{"compound": "TiAl5", "space_group": "Cm, No. 8", "method": "GAM", "density of states within about 0.2 eV of the Fermi level [states/eV per atom]": 0.547}
{"compound": "BaMg2Zn2", "space_group": "I4/mmm", "method": "MS2", "remark": "doubtful: it includes the strain energy of another functional's geometry", "energy of formation [eV per atom]": -0.10}